Computed values

formula & symmetry & system & theory & remark & result \\
\hline
rhombohedral K$_6$FeF$_{12}$ & R$\bar{3}$ & - & r²SCAN+U shifted to the HSE06 gap & - & refractive index at long wavelengths 1.43; electronic permittivity 2.05; refractive index at 589 nm 1.47; birefringence at long wavelengths 0.016; birefringence at 589 nm 0.040; onset of direct absorption at 1 per μm 2.44 eV \\
MnSn2Te3 & Pnma & - & DFT (r2SCAN) & - & Neel temperature 46 K \\
tetragonal Ga$_2$SiS & I$\bar{4}$2d & silicon vacancy defect (v$_{\mathrm{Si}}$) & r²SCAN with HSE06 band edges & further charges may be stable & zero phonon line (hole capture at charge -1) 1.11 eV \\
tetragonal FrBrCl & I4/mmm & - & r²SCAN+rVV10 shifted to the HSE06 gap & - & Abbe number 7.0 \\
rhombohedral TlGdTe$_2$ & R$\bar{3}$m & - & r²SCAN with spin–orbit coupling & - & orbital moments (spins along [0.36 0.73 1], Gd) 0.024 μB \\
tetragonal CaO$_2$(001) grown on tetragonal PbClF(001) & - & - & r²SCAN+rVV10 with HSE06 band edges & this method missed its lab check & conduction offset (film less substrate) 2.38 eV \\
trigonal Li$_2$V$_2$SeS$_3$ & P3m1 & - & hybrid DFT (HSE06) & - & theoretical least direct gap 1.21 eV \\
CaScAlSiO6 & C2 & electrons & HSE06 with spin–orbit coupling & - & Seebeck coefficient at 300 K (doping 1e+18 per cm³) -716 μV/K; Seebeck coefficient at 300 K (doping 1e+19 per cm³) -518 μV/K; Seebeck coefficient at 300 K (doping 1e+20 per cm³) -320 μV/K; Seebeck coefficient at 300 K (doping 1e+21 per cm³) -131 μV/K \\
K2MnCl2F2 & I4/mmm & - & r²SCAN with spin–orbit coupling & - & magnetic anisotropy constant -0.049 MJ/m³; magnetic anisotropy energy -0.044 meV per magnetic atom \\
tetragonal Bi$_2$O$_2$Se(112) grown on orthorhombic InVO$_4$(010) & - & - & r²SCAN+rVV10 with HSE06 band edges & - & conduction offset (film less substrate) -1.53 eV \\
tetragonal MgBi$_2$ & P4/nmm & - & r²SCAN+rVV10 & - & daylight through a 10 nm film 27 % \\
rhombohedral BiScTe$_3$ & R3m & interstitial hydrogen atom (H$_{\mathrm{i}}$) & hybrid DFT (HSE06) & - & transition level above valence band (+1/-1) 0.80 eV; transition level below conduction band (+1/-1) 0.48 eV \\
K2NpSnBr8 & P2/m & - & r²SCAN+rVV10 & - & energy of formation -1.51 eV per atom \\
orthorhombic Y$_2$TiO$_5$ & - & native titanium interstitial (Ti$_{\mathrm{i}}$), in the growth limit that most favours this defect & r²SCAN with HSE06 band edges & further charges may be stable & formation energy with Fermi level at valence band top (charge +1) -1.50 eV \\
SnBSe3 & P1 & - & r²SCAN+rVV10 shifted to the HSE06 gap & - & direct absorption at 589 nm 24 per μm \\
monoclinic KCu$_2$(SO$_4$)$_2$(OH)$_2$ & C2/m & - & DFT (r2SCAN) & - & energy above hull 32 meV/atom; cohesive energy 4.10 eV/atom \\